substitutional S on W sites at the (112)[1-10] symmetric tilt grain boundary of C11b-WSi2, on the W site under the strongest compression, 1 solute/0.82 nm² by r²SCAN (remark: not checked against measurements) → segregation energy relative to a substitutional site in bulk WSi2 (negative = favorable segregation) -1.06 eV
Si substituting for W at the coincidence interface of tetragonal WSi2(110) with N-terminated TiN(111), substituting for W on the interface plane, one antisite atom per 0.71 nm², matched at 4:9 surface cells, rotated by 0.2°, TiN strained by 1.2% and 0.4% by r²SCAN (remark: not checked against measurements; an idealized interface, with no sites tried inside the TiN; the antisite atom relaxes over 1 Å off that site) → segregation energy relative to a substitutional site in bulk WSi2 (negative = favorable segregation) -4.43 eV